Simulation summary

F at a Σ = 7 (0001) twist boundary in hcp Ru (A = 1.33 nm² per solute) was studied in RPBE (remark: the same calculation in r2SCAN missed its lab check), where its lowest segregation energy, referenced to a substitutional site in bulk Ru (negative values favour segregation) equals -1.51 eV. Within r²SCAN, V segregant at the Ti-terminated Ru(0001)/TiN(111) coincidence interface (solute replacing the most open Ru atom, one per 1.01 nm², 16:13 surface-cell coincidence, 13.9° rotation, strain on TiN 0.3% and 0.3%) (remark: not checked against measurements; an idealized interface, with no sites tried inside the TiN) is found to have an energy of the segregated solute minus that of the solute on a substitutional site in bulk Ru of 0.29 eV. Within r²SCAN, Sn at the coincidence-lattice interface of Ru(0001) on Ti(0001) (one solute per 1.01 nm² of interface, lattice-matched at 16:13 surface cells with a 13.9° twist, mismatch strain of 2.2% and 2.2% taken up by Ti) (remark: not checked against measurements; an idealized interface, with no sites tried inside the Ti) is found to have a lowest segregation energy, referenced to a substitutional site in bulk Ru (negative values favour segregation) of -0.61 eV. S at the coincidence boundary between Ru (0001) and WC-prototype TaN (0001) terminated by Ta (most compressed Ru site, solute density 1/1.01 nm⁻², coincidence cell 16:13, twist 13.9°, ε(TaN) = 2.2%, 2.2%) was studied in r²SCAN (remark: not checked against measurements; an idealized interface, with no sites tried inside the TaN), where its energy of the segregated solute minus that of the solute on a substitutional site in bulk Ru equals -0.57 eV.